Simulation summary

| formula | system | theory | remark | mid-film strain along the film normal, referenced to bulk with identical in-plane lattice constants [%] |
|---|---|---|---|---|
| capacitor at V = 0 (film: wurtzite ZnO (0001), both electrodes: HfN (111) with N termination) | single-domain slab with 8 cation planes, HfN in the NaCl structure strained to fit it, atomically abrupt interfaces | r2SCAN+rVV10 | not checked against measurements; an electrode reconstructed | 0.2 |